Relaxed structures from a DFT study of Si on P's site at the In core of the perfect 60° dislocation in InP (F-43m)

They can include metastable forms and reference structures, such as a clean host or a free molecule. Learned potentials proposed many of the starting structures, and made any amorphous part.

The defect in the dipole's cell (In288P287Si, charge -1), relaxed in r2SCAN:
576
Lattice="19.6787 -20.5315 -0.9592 23.5939 20.5315 0.4259 0 0 16.707" pbc="T T T"
P 23.943 -3.836 -0.058
In 19.057 -2.971 -0.064
In 26.356 -2.97 -0.057
P 16.714 -3.875 0.043
P 21.715 -7.249 0.127
P 29.088 -7.189 0.135
In 24.122 -6.397 0.092
P 31.562 -3.571 0.069
P 21.507 -17.53 0.211
In 23.966 -16.655 0.205
P 24.133 -14.087 0.226
In 26.581 -13.254 0.231
P 26.641 -10.668 0.193
In 21.778 -9.81 0.203
In 29.077 -9.8 0.215
In 16.909 -6.413 0.211
In 31.515 -6.219 0.182
P 11.419 -0.627 0.24
In 16.794 -16.678 0.273
P 16.945 -14.122 0.344
In 19.34 -13.237 0.268
P 19.378 -10.68 0.266
In 14.622 -9.838 0.405
P 14.551 -7.309 0.415
In 34.177 -2.893 0.365
P 12.242 -10.697 0.546
In 12.059 -3.08 0.459
In 9.822 -6.611 0.648
P 42.127 -0.462 0.563
In 37.461 0.435 0.615
P 34.935 -0.384 0.678
P 7.406 -7.327 0.774
P 9.799 -4.123 0.807
P 37.984 2.962 0.775
In 5.349 -2.927 0.935
In 35.854 7.319 0.906
In 33.42 4.109 1.025
P 33.432 6.61 1.026
P 6.039 -0.443 1.141
In 1.307 0.468 1.1
In 31.012 10.687 1.114
In 8.571 0.389 1.167
P 9.213 2.902 1.196
P 31.088 3.195 1.165
In 28.671 7.341 1.19
P 28.618 9.871 1.223
In 11.797 3.607 1.281
P 11.773 6.253 1.258
P 26.317 6.42 1.321
In 14.189 7.207 1.324
P 14.207 9.821 1.258
P 21.483 9.811 1.347
In 16.644 10.666 1.327
In 23.881 10.691 1.316
P 16.724 13.247 1.321
P 23.946 13.249 1.35
In 26.337 14.158 1.305
P 16.86 2.955 1.448
In 26.467 3.872 1.379
P 19.117 6.386 1.387
In 21.521 7.249 1.379
In 19.165 14.094 1.363
P 19.389 16.659 1.418
P 26.537 16.707 1.397
In 21.847 17.547 1.434
P 14.924 -0.553 1.47
P 24.12 2.96 1.484
In 19.27 3.821 1.479
In 17.267 0.404 1.634
P 22.192 -0.455 1.724
P 29.338 -0.418 1.741
In 24.568 0.427 1.703
P 20.288 -3.843 2.044
In 22.672 -2.983 2.003
P 27.688 -3.798 2.068
In 15.501 -3.002 2.113
In 30.135 -2.89 2.112
In 31.413 0.874 2.123
P 25.376 -7.239 2.192
In 20.491 -6.394 2.209
In 27.8 -6.373 2.207
In 20.35 -16.656 2.306
P 20.521 -14.097 2.35
In 22.938 -13.228 2.316
P 22.991 -10.662 2.293
P 30.277 -10.722 2.318
In 25.413 -9.812 2.274
P 18.111 -7.27 2.299
P 32.727 -7.162 2.297
P 17.93 -17.565 2.351
In 15.804 -13.227 2.444
In 18.189 -9.816 2.358
In 35.199 -6.384 2.437
P 15.807 -10.689 2.481
In 13.359 -6.473 2.517
P 13.22 -3.953 2.526
P 35.382 -3.802 2.468
In 37.901 -3 2.556
In 11.045 -9.9 2.652
P 11.012 -7.392 2.72
P 38.578 -0.493 2.676
In 41.027 0.434 2.665
In 34.049 0.706 2.847
In 6.278 -6.433 2.878
In 8.769 -3.169 2.924
In 36.953 3.931 2.886
P 6.366 -3.898 3.006
P 37.011 6.458 2.976
P 34.564 3.182 3.051
In 32.246 7.394 3.136
P 2.449 -0.425 3.18
In 4.916 0.469 3.222
P 5.476 2.999 3.25
P 32.212 9.905 3.194
P 9.521 -0.727 3.288
In 7.988 3.8 3.279
In 29.918 4.055 3.263
P 8.103 6.385 3.283
P 29.861 6.566 3.285
In 10.569 7.189 3.333
In 13.005 10.747 3.329
In 27.44 10.731 3.318
In 13.559 0.259 3.434
P 13.14 2.841 3.393
P 15.453 6.366 3.429
In 25.116 7.278 3.41
P 17.863 9.802 3.419
P 25.064 9.831 3.399
In 20.281 10.665 3.436
P 20.359 13.231 3.449
P 27.474 13.27 3.38
In 22.775 14.113 3.445
P 27.646 3.008 3.485
In 15.559 3.78 3.506
P 22.736 6.395 3.471
In 17.878 7.227 3.467
P 23.002 16.671 3.514
In 25.422 17.594 3.496
P 20.522 2.966 3.586
In 22.904 3.838 3.558
P 18.55 -0.455 3.762
P 25.772 -0.469 3.846
In 20.926 0.423 3.772
In 28.096 0.495 3.796
P 23.94 -3.843 4.117
In 19.055 -2.972 4.112
In 26.355 -2.987 4.122
P 16.712 -3.877 4.219
P 21.713 -7.252 4.303
P 29.091 -7.188 4.314
In 24.12 -6.403 4.269
P 31.58 -3.572 4.267
P 21.518 -17.527 4.387
In 23.974 -16.652 4.381
P 24.138 -14.085 4.403
In 26.584 -13.253 4.408
In 19.344 -13.236 4.445
P 19.379 -10.68 4.442
P 26.643 -10.667 4.37
In 21.778 -9.811 4.38
In 29.079 -9.799 4.394
In 16.907 -6.415 4.387
In 31.52 -6.225 4.366
P 11.418 -0.624 4.419
In 16.809 -16.676 4.455
P 16.949 -14.121 4.521
In 14.619 -9.843 4.582
P 14.55 -7.313 4.591
In 12.059 -3.077 4.637
In 34.207 -2.908 4.565
P 12.24 -10.707 4.721
P 42.167 -0.47 4.737
In 9.821 -6.607 4.826
P 35.068 -0.445 4.812
In 37.52 0.436 4.783
P 7.404 -7.313 4.951
P 9.799 -4.119 4.984
P 38.006 2.963 4.959
In 5.346 -2.926 5.113
In 35.849 7.307 5.081
In 33.427 4.067 5.16
P 33.432 6.577 5.199
P 6.029 -0.44 5.322
In 8.564 0.39 5.345
In 1.334 0.47 5.274
P 31.081 3.171 5.337
In 31.005 10.703 5.295
P 9.21 2.902 5.374
P 11.773 6.254 5.434
In 28.646 7.371 5.376
P 14.207 9.823 5.433
P 28.609 9.895 5.399
In 11.795 3.608 5.458
P 26.306 6.42 5.498
In 14.189 7.208 5.5
P 21.485 9.813 5.527
In 16.645 10.667 5.498
In 23.883 10.693 5.496
P 16.724 13.249 5.487
P 23.944 13.252 5.53
In 19.168 14.09 5.541
In 26.337 14.157 5.482
P 14.927 -0.552 5.647
P 16.864 2.955 5.626
In 26.453 3.871 5.57
P 19.12 6.385 5.566
In 21.525 7.249 5.559
P 19.397 16.653 5.601
P 26.533 16.708 5.577
In 21.855 17.545 5.612
P 24.106 2.96 5.662
In 19.275 3.82 5.66
In 17.272 0.404 5.811
P 22.157 -0.465 5.9
P 29.342 -0.413 5.924
In 24.52 0.426 5.891
P 20.283 -3.848 6.22
P 27.683 -3.801 6.249
In 22.667 -2.989 6.179
In 15.502 -3.001 6.289
In 30.126 -2.886 6.296
In 31.467 0.824 6.275
P 25.375 -7.242 6.369
In 20.487 -6.398 6.385
In 27.799 -6.377 6.386
P 17.949 -17.562 6.529
In 20.362 -16.653 6.484
P 20.526 -14.095 6.526
In 22.941 -13.227 6.492
P 22.991 -10.662 6.469
P 30.275 -10.726 6.496
In 18.187 -9.82 6.534
In 25.414 -9.814 6.452
P 18.108 -7.273 6.475
P 32.726 -7.17 6.479
In 15.801 -13.233 6.62
In 35.202 -6.409 6.615
P 15.805 -10.693 6.657
In 13.36 -6.473 6.693
P 13.221 -3.952 6.702
P 35.398 -3.839 6.652
In 37.907 -2.998 6.739
In 11.044 -9.9 6.825
P 38.653 -0.507 6.833
In 41.073 0.435 6.835
P 11.013 -7.392 6.895
In 34.131 0.654 6.928
In 6.277 -6.429 7.058
In 8.769 -3.167 7.101
In 36.935 3.919 7.061
P 37.009 6.449 7.149
P 6.366 -3.895 7.183
P 34.548 3.154 7.211
In 32.238 7.397 7.293
P 2.432 -0.421 7.378
In 4.904 0.468 7.408
P 5.472 2.997 7.431
In 29.911 4.071 7.425
P 29.85 6.582 7.448
P 32.211 9.909 7.363
P 9.521 -0.726 7.464
In 7.985 3.798 7.458
P 8.101 6.383 7.461
In 10.568 7.186 7.51
In 13.003 10.741 7.507
In 27.439 10.734 7.505
In 13.56 0.26 7.61
P 13.14 2.842 7.569
P 15.454 6.367 7.604
In 17.878 7.232 7.643
In 25.12 7.274 7.596
P 17.861 9.808 7.596
P 25.065 9.828 7.579
In 20.28 10.669 7.615
P 20.355 13.237 7.634
P 27.474 13.273 7.56
In 22.771 14.118 7.626
P 27.646 2.995 7.654
In 15.559 3.78 7.682
In 22.913 3.836 7.749
P 22.739 6.393 7.652
P 22.994 16.678 7.703
In 25.417 17.595 7.678
P 20.528 2.966 7.77
P 18.551 -0.455 7.945
P 25.732 -0.478 8.012
In 20.928 0.423 7.963
In 28.059 0.468 7.968
P 23.93 -3.85 8.292
In 19.055 -2.972 8.289
In 26.342 -2.99 8.301
In 24.114 -6.408 8.445
P 16.713 -3.876 8.396
P 31.58 -3.573 8.438
P 26.64 -10.671 8.548
P 21.708 -7.256 8.479
P 29.088 -7.192 8.492
In 31.516 -6.223 8.546
P 21.508 -17.531 8.574
In 16.813 -16.674 8.627
In 23.967 -16.656 8.564
P 24.134 -14.089 8.582
In 26.581 -13.257 8.586
In 19.344 -13.236 8.62
P 19.377 -10.681 8.618
In 21.776 -9.814 8.556
In 29.077 -9.803 8.572
In 16.908 -6.414 8.564
P 11.419 -0.623 8.594
P 16.952 -14.12 8.695
In 34.219 -2.931 8.741
In 14.621 -9.841 8.757
P 14.551 -7.311 8.767
In 12.06 -3.077 8.813
P 12.243 -10.702 8.895
P 35.204 -0.511 8.855
In 37.605 0.423 8.933
In 9.822 -6.608 9.002
P 42.116 -0.455 8.962
P 7.405 -7.317 9.127
P 38.018 2.961 9.123
P 9.8 -4.12 9.16
In 35.849 7.311 9.249
In 5.346 -2.927 9.292
In 33.387 4.099 9.288
P 33.429 6.605 9.36
P 6.032 -0.442 9.5
In 8.566 0.388 9.521
In 1.3 0.469 9.474
P 31.032 3.257 9.516
In 31.008 10.698 9.47
P 9.21 2.901 9.551
In 11.796 3.606 9.634
P 11.773 6.252 9.611
In 28.658 7.358 9.563
P 14.207 9.818 9.61
P 28.613 9.885 9.58
P 19.119 6.387 9.742
P 26.316 6.41 9.679
In 14.189 7.205 9.676
In 21.524 7.249 9.736
P 21.484 9.812 9.703
In 16.643 10.668 9.679
In 23.882 10.693 9.672
P 16.718 13.25 9.677
P 23.944 13.252 9.705
In 19.159 14.1 9.726
In 26.337 14.156 9.662
P 14.926 -0.552 9.824
P 16.863 2.955 9.803
P 24.132 2.961 9.849
In 19.273 3.822 9.837
In 26.491 3.858 9.759
P 19.379 16.667 9.802
P 26.534 16.707 9.754
In 21.838 17.555 9.799
In 31.507 0.764 9.87
In 17.27 0.405 9.99
P 22.177 -0.458 10.089
P 29.297 -0.417 10.071
In 24.549 0.427 10.09
P 20.284 -3.846 10.397
P 27.668 -3.81 10.42
In 22.668 -2.986 10.357
In 30.105 -2.876 10.449
P 25.367 -7.249 10.545
In 15.503 -3.001 10.466
P 22.985 -10.668 10.646
In 25.408 -9.82 10.628
In 20.488 -6.397 10.562
In 27.789 -6.382 10.561
P 17.919 -17.568 10.716
In 20.34 -16.66 10.667
P 20.516 -14.101 10.705
In 22.934 -13.233 10.67
P 30.273 -10.731 10.673
In 18.187 -9.819 10.711
P 18.109 -7.272 10.653
P 32.722 -7.177 10.655
In 15.8 -13.231 10.793
P 15.806 -10.692 10.832
In 35.191 -6.39 10.802
In 34.117 0.68 10.809
In 13.362 -6.471 10.869
P 13.222 -3.951 10.879
P 35.351 -3.82 10.875
In 37.86 -2.98 10.929
In 11.048 -9.898 10.999
P 11.014 -7.39 11.071
P 38.507 -0.467 11.115
In 40.971 0.434 11.064
In 6.279 -6.434 11.235
In 36.929 3.917 11.219
In 8.77 -3.169 11.277
P 34.538 3.162 11.311
P 37.011 6.448 11.316
P 6.368 -3.9 11.36
In 32.244 7.399 11.469
P 32.216 9.91 11.541
P 9.522 -0.728 11.64
P 2.437 -0.426 11.553
In 4.907 0.466 11.584
P 5.472 2.996 11.609
In 7.985 3.797 11.635
P 8.1 6.381 11.639
P 29.859 6.584 11.646
P 13.14 2.841 11.746
In 29.958 4.071 11.659
In 10.567 7.184 11.687
In 13.001 10.738 11.682
In 27.443 10.729 11.683
P 27.476 13.268 11.737
In 13.56 0.259 11.787
P 27.688 2.986 11.85
P 15.453 6.367 11.782
P 22.741 6.393 11.827
In 17.876 7.231 11.821
In 25.123 7.276 11.767
P 17.86 9.806 11.775
P 25.067 9.829 11.754
In 20.279 10.667 11.791
P 20.356 13.234 11.808
In 22.772 14.115 11.801
P 20.527 2.967 11.944
In 15.558 3.78 11.859
In 22.913 3.836 11.92
P 22.996 16.673 11.875
In 25.417 17.592 11.854
P 18.552 -0.454 12.122
In 20.93 0.424 12.141
P 25.794 -0.462 12.213
In 28.147 0.454 12.193
P 23.935 -3.845 12.47
In 19.057 -2.971 12.467
In 26.348 -2.984 12.479
In 24.118 -6.404 12.622
P 16.714 -3.875 12.573
P 31.512 -3.633 12.6
P 21.505 -17.533 12.747
In 23.964 -16.658 12.739
P 26.632 -10.679 12.725
In 21.775 -9.813 12.733
In 29.066 -9.816 12.748
P 21.711 -7.254 12.657
P 29.067 -7.213 12.667
In 16.909 -6.413 12.741
In 31.488 -6.252 12.715
In 16.775 -16.677 12.807
P 24.129 -14.092 12.758
In 26.576 -13.262 12.763
In 19.337 -13.239 12.798
P 19.376 -10.682 12.796
P 11.419 -0.625 12.771
P 16.941 -14.122 12.874
In 14.624 -9.838 12.933
P 14.552 -7.309 12.944
In 34.078 -2.892 12.935
In 12.06 -3.078 12.99
In 31.609 0.685 12.951
P 12.245 -10.699 13.071
P 42.125 -0.468 13.124
Si 34.627 -0.358 13.086
In 9.823 -6.609 13.179
In 37.258 0.461 13.17
P 7.407 -7.321 13.306
P 9.8 -4.121 13.337
P 37.968 2.959 13.309
In 33.437 4.09 13.419
In 35.86 7.316 13.418
In 5.348 -2.929 13.467
P 33.445 6.595 13.531
In 1.302 0.467 13.642
In 31.012 10.694 13.65
P 6.035 -0.444 13.675
In 8.567 0.388 13.697
P 9.211 2.9 13.728
P 31.142 3.139 13.686
In 28.664 7.361 13.75
In 11.795 3.607 13.811
P 11.772 6.252 13.788
P 14.205 9.821 13.788
P 28.616 9.887 13.764
In 23.883 10.691 13.848
In 26.338 14.154 13.837
In 26.474 3.869 13.903
P 19.118 6.387 13.918
P 26.317 6.42 13.853
In 14.188 7.207 13.854
In 21.523 7.249 13.91
P 21.484 9.812 13.878
In 16.641 10.67 13.856
P 23.946 13.249 13.881
P 16.719 13.252 13.853
In 19.161 14.097 13.898
P 26.536 16.703 13.929
P 14.926 -0.553 14.001
P 16.862 2.955 13.979
P 24.125 2.959 14.02
In 19.272 3.821 14.012
P 19.382 16.659 13.96
In 21.839 17.544 13.97
In 17.27 0.404 14.167
P 22.184 -0.457 14.264
P 29.586 -0.322 14.28
In 24.557 0.425 14.266
In 22.672 -2.985 14.534
P 20.287 -3.844 14.575
P 27.681 -3.791 14.6
In 15.502 -3.002 14.643
In 30.108 -2.836 14.613
P 25.374 -7.24 14.723
In 20.491 -6.394 14.739
In 27.797 -6.367 14.738
In 20.337 -16.659 14.838
In 22.933 -13.23 14.847
P 22.988 -10.664 14.824
P 30.274 -10.729 14.849
In 25.41 -9.813 14.805
P 18.112 -7.269 14.83
P 32.723 -7.171 14.829
P 17.915 -17.57 14.881
P 20.515 -14.1 14.88
In 18.19 -9.815 14.889
In 15.805 -13.222 14.974
P 15.807 -10.684 15.011
In 13.359 -6.475 15.047
In 35.196 -6.389 14.98
P 35.367 -3.818 15.001
P 13.221 -3.954 15.056
In 37.876 -2.987 15.087
In 11.045 -9.906 15.177
P 11.012 -7.397 15.249
P 38.506 -0.468 15.196
In 40.968 0.432 15.199
In 34.303 0.831 15.3
In 6.28 -6.435 15.412
In 36.947 3.952 15.409
P 6.368 -3.9 15.536
In 8.77 -3.17 15.454
P 37.008 6.476 15.504
P 34.51 3.295 15.57
In 32.246 7.37 15.643
P 2.442 -0.426 15.721
P 32.216 9.886 15.717
P 9.523 -0.729 15.816
In 4.91 0.466 15.757
P 5.473 2.996 15.783
In 7.986 3.798 15.811
In 29.957 3.986 15.755
P 8.101 6.382 15.815
P 29.873 6.517 15.806
P 13.139 2.841 15.922
In 10.568 7.185 15.864
In 25.119 7.275 15.941
P 17.86 9.806 15.95
P 25.066 9.829 15.931
In 13.002 10.743 15.862
In 27.441 10.732 15.861
P 27.476 13.27 15.915
In 13.559 0.259 15.964
P 27.66 3.01 16.006
In 15.557 3.781 16.035
P 15.452 6.367 15.959
P 22.738 6.395 16.003
In 17.876 7.231 15.996
In 20.279 10.665 15.966
P 20.358 13.231 15.981
In 22.773 14.112 15.976
P 22.999 16.669 16.048
In 25.419 17.592 16.027
P 20.526 2.966 16.119
In 22.91 3.839 16.09
P 18.553 -0.454 16.298
In 20.93 0.424 16.314
In 28.201 0.51 16.257
P 25.844 -0.444 16.366
